DFT results

| Formula | Space group | Case | Functional | Remark | Result |
|---|---|---|---|---|---|
| zeta′-Au₅Sn | No. 155 | indium-on-tin substitution (InSn), 1 in 4 | PBE | doubtful | density of states within about 0.4 eV of the Fermi energy 0.284 states/eV per atom |
| NaLiGaH₂ | No. 107 | zinc-on-gallium substitution (ZnGa), 1 in 5 | PBE+D4 | - | density of states within about 0.4 eV of the Fermi energy 0.114 states/eV per atom |
| ErYFe₄ | No. 216 | - | PBE | - | density of states within about 0.4 eV of the Fermi energy 1.637 states/eV per atom; spin polarization ratio near the Fermi energy -50.10 %; highest spin magnetic moment among all atomic sites 2.451 μ_B |
| TlIn | No. 166 | silver-on-thallium substitution (AgTl), 1 in 16 | LAK | doubtful | density of states within about 0.4 eV of the Fermi energy 0.608 states/eV per atom |
| Hg₂PBr | No. 160 | neutral bromine on the phosphorus site (BrP), 28-atom cell | PBE | doubtful | density of states within about 0.4 eV of the Fermi energy 0.037 states/eV per atom |
| Hf₃W₃C₅ | No. 8 | tantalum-on-hafnium substitution (TaHf) (site 1 of 2), 16.7% Ta | LAK | - | density of states within about 0.4 eV of the Fermi energy 0.339 states/eV per atom |
| ZrTa₂Mo₃C₆ | No. 10 | - | WC | - | density of states within about 0.4 eV of the Fermi energy 0.412 states/eV per atom |
| VCrP2Se8 | P1 | - | rVV10 | doubtful: it relaxed to a cell whose proportions differ from the given one's by over 8% | density of states within about 0.4 eV of the Fermi energy 0.361 states/eV per atom; spin polarization ratio near the Fermi energy 65.19 %; highest spin magnetic moment among all atomic sites 2.694 μ_B |
| WAl₅ | No. 182 | neutral missing tungsten atom (VW), 36-atom cell | revPBE | - | density of states within about 0.4 eV of the Fermi energy 0.267 states/eV per atom |
| Zr₂TiN₃ | No. 164 | molybdenum-on-titanium substitution (MoTi), 1 in 4 | PBEsol | - | density of states within about 0.4 eV of the Fermi energy 0.347 states/eV per atom |
| La₁₀Sn₆ICl | No. 162 | - | WC | - | density of states within about 0.4 eV of the Fermi energy 0.836 states/eV per atom |
| MoAs₂ | No. 12 | - | PBEsol | - | density of states within about 0.4 eV of the Fermi energy 0.386 states/eV per atom |
| cubic Laves phase TaCo₂ | - | platinum-on-cobalt substitution (PtCo), 1 in 16 | r²SCAN | - | density of states within about 0.4 eV of the Fermi energy 1.104 states/eV per atom; spin polarization ratio near the Fermi energy -6.18 %; total spin magnetic moment of the cell 26.14 μ_B; highest spin magnetic moment among all atomic sites 1.787 μ_B |
| Cu₄BiAs₃S₄ | No. 6 | - | PBEsol | - | density of states within about 0.4 eV of the Fermi energy 0.131 states/eV per atom |
| NbWO₄ | No. 187 | neutral missing oxygen atom (VO) (next to 3 W), 24-atom cell | LDA | doubtful | density of states within about 0.4 eV of the Fermi energy 0.345 states/eV per atom |
| Ge₅SiC₂ | No. 156 | neutral missing germanium atom (VGe) (next to 3 Ge and 1 Si), 32-atom cell | GFN1-xTB (tight binding) | - | density of states within about 0.4 eV of the Fermi energy 0.188 states/eV per atom |